DFT results

Mn3HgS4 (Pmm2)
functional: PET-OMat-S (machine-learned potential)
remark: not the ground state
wavenumber of the lowest-lying optical phonon at the Brillouin zone centre (negative if imaginary): 32.71 cm-1

Mn4NiC2As (P-6m2)
functional: GGA-PBEsol
wavenumber of the lowest-lying optical phonon at the Brillouin zone centre (negative if imaginary): 79.67 cm-1

Pt3AgCu2Al2 (Pmmm)
functional: GGA-PBEsol
wavenumber of the lowest-lying optical phonon at the Brillouin zone centre (negative if imaginary): 71.26 cm-1

TaCoAg2Al4 (P4/mmm)
functional: MACE-MPA-0 (machine-learned potential)
wavenumber of the lowest-lying optical phonon at the Brillouin zone centre (negative if imaginary): 36.41 cm-1

Ta2WCo9 (R3m)
functional: EAM (force field)
wavenumber of the lowest-lying optical phonon at the Brillouin zone centre (negative if imaginary): 65.88 cm-1

RuCu3Co5 (I-4m2)
functional: PET-OMat-S (machine-learned potential)
wavenumber of the lowest-lying optical phonon at the Brillouin zone centre (negative if imaginary): 65.11 cm-1

MgCdPt3Si (R3m)
functional: PET-OMAD-S (machine-learned potential)
wavenumber of the lowest-lying optical phonon at the Brillouin zone centre (negative if imaginary): -40.88 cm-1

Ta2MoSi2 (P4/mbm)
functional: HSE
wavenumber of the lowest-lying optical phonon at the Brillouin zone centre (negative if imaginary): 96.08 cm-1

Ca3Hf2Te7 (I4/mmm)
functional: MACE-MPA-0 (machine-learned potential)
wavenumber of the lowest-lying optical phonon at the Brillouin zone centre (negative if imaginary): -88.81 cm-1

α-NbO2 (I41/a), +3.6% shear strain between [001] and [110]
functional: HSE
wavenumber of the lowest-lying optical phonon at the Brillouin zone centre (negative if imaginary): 75.74 cm-1

RuCu3Al6 (P3m1)
functional: SevenNet-0 (machine-learned potential)
wavenumber of the lowest-lying optical phonon at the Brillouin zone centre (negative if imaginary): 58.38 cm-1

La4IrO7 (C2/m)
functional: SevenNet-0 (machine-learned potential)
wavenumber of the lowest-lying optical phonon at the Brillouin zone centre (negative if imaginary): 50.33 cm-1

Nd2FeCrO6 (P4/mmm)
functional: PET-OMat-S (machine-learned potential)
wavenumber of the lowest-lying optical phonon at the Brillouin zone centre (negative if imaginary): -101.3 cm-1

RhNi3 (Pmmn)
functional: r²SCAN
wavenumber of the lowest-lying optical phonon at the Brillouin zone centre (negative if imaginary): 122.0 cm-1

SnGeSb (P-3m1)
functional: PET-MAD-S 1.6 (machine-learned potential)
wavenumber of the lowest-lying optical phonon at the Brillouin zone centre (negative if imaginary): 23.23 cm-1

Hf3Nb3Ir2 (Pmm2)
functional: GGA-PBEsol
wavenumber of the lowest-lying optical phonon at the Brillouin zone centre (negative if imaginary): 91.78 cm-1